DFT results

Pd4Ni3Ga (space group I4/mmm) by MACE-MPA-0 (machine-learned potential) → bulk modulus B0 166 GPa